{"formula": "Na3CuAgAuC6", "sg": "Cm", "xc": "optB88-vdW", "mean atomic volume [A^3/atom]": 17.8}
{"formula": "In3AlP4", "sg": "I-42m", "case": "-0.8% biaxial strain in the (100) plane", "xc": "DFT-r2SCAN", "remark": "without LO-TO splitting", "highest Γ-point phonon frequency [1/cm]": 420}
{"formula": "VTi2W3", "sg": "P4/mmm", "xc": "MACE-MPA-0 (machine-learned potential)", "C44 [GPa]": 37.68, "Poisson's ratio (Hill)": 0.387, "longitudinal wave velocity of the polycrystalline aggregate [km s⁻¹]": 4.378, "polycrystalline shear wave velocity [km s⁻¹]": 1.880, "θD^el [K]": 253.5}
{"formula": "molybdenum monoarsenide", "sg": "P-6m2", "case": "-3% uniaxial deformation along [0001], cell otherwise fixed", "xc": "SevenNet-0 (machine-learned potential)", "strain energy [meV atom⁻¹]": 14.04, "σ (uniaxial, tension positive) [GPa]": -9.681}
{"formula": "YFO", "sg": "R-3c", "case": "in the LaFeO3 lattice", "xc": "DFT-PBEsol", "computed energy band gap [eV]": 0.00, "measured": "YFeO3 (Pnma): band gap 2.6 eV (n-type electrode)"}
{"formula": "Ta3AuZn2", "sg": "P4/mmm", "xc": "PET-OMat-S (machine-learned potential)", "isotropic shear modulus μ (Hill approximation) [GPa]": 66.29, "VRH-averaged elastic modulus E [GPa]": 175.0, "C11 [GPa]": 257.1, "C12 [GPa]": 104.7, "C13 [GPa]": 127.9, "C33 [GPa]": 223.1}
{"formula": "Ga5Al3Sb4As4", "sg": "Amm2", "xc": "PET-OMAD-S (machine-learned potential)", "bulk modulus K [GPa]": 55}
{"formula": "YNiB2", "sg": "Amm2", "case": "+0.75% axial strain in the [100] direction", "xc": "r²SCAN+rVV10", "mean atomic volume [A^3/atom]": 13.6}
{"formula": "ordered AlP0.75Sb0.25", "sg": "R3m", "xc": "DFT-r2SCAN", "mean atomic volume [A^3/atom]": 22.5}
{"formula": "HfSnSe2Te2", "sg": "P-3m1", "xc": "HSE12s", "computed energy band gap [eV]": 0.00}
{"formula": "LaRh3Ga2", "sg": "P6/mmm", "xc": "HISS+SOC", "mean atomic volume [A^3/atom]": 17.3}
{"formula": "ZnAlGaSe4", "sg": "I-4", "xc": "DFT-PBEsol", "polycrystalline shear wave velocity [km s⁻¹]": 2.312, "θD^el [K]": 266.5}
{"formula": "1T-HfTe2", "sg": "P-3m1", "case": "at 0.5 GPa", "xc": "r²SCAN+D3(BJ)", "remark": "without LO-TO splitting", "highest Γ-point phonon frequency [1/cm]": 184}
{"formula": "TaPtGa", "sg": "P6_3/mmc", "xc": "PET-OMat-S (machine-learned potential)", "C44 [GPa]": 47.00, "Poisson's ratio (Hill)": 0.353, "longitudinal wave velocity of the polycrystalline aggregate [km s⁻¹]": 4.236, "polycrystalline shear wave velocity [km s⁻¹]": 2.019, "θD^el [K]": 268.3}
{"formula": "CMo2", "sg": "P-3m1", "case": "(10-10) biaxial strain, ε = +1.5%", "xc": "AM05", "lowest optical phonon frequency at Γ (imaginary shown as negative) [1/cm]": 189.6}
{"formula": "Fe2Co3Pd", "sg": "P4mm", "xc": "SevenNet-0 (machine-learned potential)", "remark": "doubtful: it relaxed to a cell whose proportions differ from the given one's by over 8%", "mean atomic volume [A^3/atom]": 12.2}